Relaxed structures from a DFT study of Sr on Hf's site next to Sr on Hf's site in HfO2 (Pca21)

They can include metastable forms, forms that only their symmetry keeps from distorting, and reference structures, such as a clean host or a free molecule. Many lattices were held, and may come from another functional. Learned potentials proposed many of the starting structures, and made any amorphous part.

A supercell with the defect (46 Hf, 96 O and 2 Sr atoms, net moment 2 μB), relaxed in HSE06:
144
Lattice="-5.2461 -10.0602 5.0588 -5.2461 5.0301 -10.1176 5.2461 -5.0301 -10.1176" pbc="T T T"
Hf -0.171 -1.184 -17.702
O -1.348 -4.814 -16.451
O -1.39 0.225 -16.399
O -0.702 -2.156 -15.877
Hf -2.429 -6.154 -15.184
Hf 0.186 -3.872 -15.247
Hf -2.429 -1.137 -15.161
O -3.84 -5.219 -13.866
O -1.186 -4.787 -13.888
O -3.833 -0.174 -13.918
O -1.235 0.235 -13.883
O -1.907 -7.195 -13.387
O 0.795 -2.835 -13.383
O -4.503 -2.837 -13.346
O -1.86 -2.16 -13.341
O -4.485 -7.832 -13.076
Hf 2.456 -4.064 -12.71
Hf -2.814 -8.881 -12.636
Hf -5.414 -6.175 -12.575
Hf -0.212 -6.229 -12.631
Hf -2.789 -3.851 -12.625
Hf -0.176 -1.106 -12.636
Hf -2.796 1.186 -12.624
O 3.695 -5.081 -11.464
O -4.049 -10.234 -11.358
O -1.393 -9.868 -11.429
O 1.112 -5.088 -11.402
O -1.466 -4.873 -11.354
O -4.012 -0.211 -11.398
O -1.382 0.172 -11.384
O -4.039 -5.204 -11.338
O 2.213 -2.776 -10.929
O -5.94 -2.179 -10.864
O -0.593 -2.204 -10.858
O -5.954 -7.152 -10.762
O -0.71 -7.19 -10.807
O -3.295 -2.865 -10.813
O -3.283 2.095 -10.778
O -3.29 -7.942 -10.716
Hf -2.525 -11.166 -10.194
Hf -5.082 -8.872 -10.102
Hf 0.152 -8.91 -10.099
Hf 2.78 -6.273 -10.052
Hf -2.479 -6.239 -10.074
Hf -5.074 -3.844 -10.096
Hf -2.427 -1.176 -10.12
Hf -5.058 1.143 -10.111
Hf 0.048 -3.937 -10.046
O -1.387 -9.77 -8.94
O 1.338 -5.241 -8.87
O -3.812 -0.234 -8.871
O -6.416 0.14 -8.861
O -1.202 0.157 -8.875
O -3.912 -10.257 -8.838
O -3.85 -5.225 -8.835
O -1.246 -4.86 -8.828
O -6.45 -4.847 -8.836
O 3.875 -4.957 -8.74
O -2.295 -12.38 -8.533
O 0.767 -2.829 -8.399
O -7.173 -2.189 -8.359
O -4.543 -7.895 -8.265
O 0.685 -7.9 -8.293
O 3.355 -7.289 -8.318
O -7.182 -7.171 -8.283
O -4.535 -2.873 -8.299
O -1.881 -2.217 -8.344
O -4.552 2.136 -8.317
O -1.939 -7.153 -8.216
Sr -0.137 -11.322 -7.615
Hf -2.785 -8.89 -7.592
Hf 2.447 -8.909 -7.57
Hf -5.406 -6.206 -7.573
Hf -2.807 -3.878 -7.573
Hf 2.467 -3.866 -7.61
Hf -5.411 -1.193 -7.594
Hf -0.17 -1.193 -7.612
Hf -2.815 1.176 -7.624
Hf -0.164 -6.226 -7.543
Hf -7.941 -3.889 -7.52
O -9.11 -5.379 -6.4
O -4.006 -0.21 -6.353
O -1.41 0.176 -6.371
O -4.023 -10.216 -6.287
O -4.01 -5.231 -6.319
O 1.233 -5.177 -6.34
O -6.583 -4.821 -6.29
O -1.392 -4.819 -6.323
O 1.322 -10.136 -6.222
O -1.4 -9.776 -6.22
O -1.62 -12.523 -6.029
O -8.528 -2.675 -5.973
O -3.379 2.185 -5.88
O 1.917 -7.797 -5.789
O -5.957 -7.188 -5.779
O -3.326 -2.882 -5.792
O 1.926 -2.836 -5.799
O -5.924 -2.154 -5.782
O -0.698 -2.178 -5.822
O -3.325 -7.885 -5.714
O -0.678 -7.149 -5.722
Hf -2.441 -6.186 -5.054
Hf 0.184 -3.851 -5.058
Hf -2.439 -1.215 -5.09
Sr 0.098 -13.855 -5.04
Hf -5.089 -8.825 -5.026
Hf 0.222 -8.842 -5.042
Hf -7.72 -6.199 -5.043
Hf -5.071 -3.854 -5.047
Hf -2.488 -10.96 -4.944
O -1.25 0.141 -3.854
O -3.84 -5.212 -3.801
O -6.462 -4.843 -3.809
O -1.203 -4.836 -3.805
O -3.874 -0.256 -3.838
O -3.873 -10.169 -3.731
O -1.213 -9.811 -3.744
O -9.039 -5.303 -3.696
O -1.862 -12.214 -3.303
O 0.725 -2.85 -3.253
O -1.902 -2.214 -3.308
O -4.552 -7.873 -3.196
O -7.125 -7.232 -3.238
O -1.922 -7.164 -3.22
O -4.549 -2.864 -3.243
Hf -2.794 -8.81 -2.459
Hf -5.429 -6.168 -2.527
Hf -0.163 -6.184 -2.538
Hf -2.803 -3.854 -2.534
Hf -0.167 -1.194 -2.482
O -4.03 -10.268 -1.283
O -4.032 -5.221 -1.283
O -1.396 -4.832 -1.28
O -1.426 -9.848 -1.225
O -3.369 -2.834 -0.77
O -3.367 -7.878 -0.69
O -0.681 -2.219 -0.703
O -5.971 -7.171 -0.643
Hf -5.135 -8.938 -0.127
Hf -2.44 -11.239 0.013
Hf -2.423 -6.179 -0.016
O -3.894 -10.22 1.239
O -3.739 -5.119 1.175
O -4.569 -8.35 1.812
